DFT results

glassy (ZnO)0.76(MgO)0.24 by r²SCAN+rVV10 (remark: a learned potential made the glass) => harmonic heat capacity (100 K) 0.248 J/(g K), harmonic heat capacity (150 K) 0.360 J/(g K), harmonic heat capacity (200 K) 0.447 J/(g K), harmonic heat capacity (250 K) 0.509 J/(g K), harmonic heat capacity (300 K) 0.553 J/(g K), harmonic heat capacity (400 K) 0.607 J/(g K)
glassy As13Se87 by r²SCAN+rVV10 (remark: a learned potential made the glass) => density 4.272 g/cm³, Young's modulus 13.018 GPa, mean coordination 2.133, mean bond length 2.382 Å, formation energy 0.055 eV/atom
glassy Si0.91Mg0.09O0.244N1.111 by r²SCAN+rVV10 (remark: a learned potential made the glass; this method failed its lab check; its conductivities tend to be low) => Allen-Feldman thermal conductivity at 300 K 1.32 W/(m K), thermal diffusivity at 300 K 0.635 mm²/s
glassy 81SiO2·10.1B2O3·8.9La2O3 by r²SCAN+rVV10 (remark: a learned potential made the glass) => harmonic heat capacity (500 K) 0.783 J/(g K), harmonic heat capacity (600 K) 0.834 J/(g K)